Calculated properties

[HSE06@PBE] GeSi3 in P-4m2: computed smallest valence-to-conduction band gap at the same k-point = 1.200 eV